We ran DFT (r2SCAN) on HfRhBi [F-43m] and found that its electrons per atom (filled shells, Bi 6p) is 3.5 and its band centre from the valence band top (filled shells, Bi 6p) is -3.51 eV.
When K2ZrI2Br4 [#12] is calculated with r2SCAN+rVV10, the mean Bader charge (K) is 0.87 e, the mean Bader charge (Zr) is 2.21 e, the mean Bader charge (I) is -0.62 e and the mean Bader charge (Br) is -0.68 e.
When Y3PdGa3 [#12] is calculated with DFT (r2SCAN), the resistivity times mean free path along worst axis is 59.4 ×10⁻¹⁶ Ω m².
We ran DFT (r2SCAN) on Sr2Cu2Al [#15] and found that its states at the Fermi level is 0.59 per eV per atom.